Computed values

According to HSE06@PBE, monoclinic SiSn (C2/m) has a calculated smallest direct gap of 0.871 eV.
At the HSE06 level, CsPbClI2 (Pmmm) shows a calculated smallest direct gap of 3.141 eV.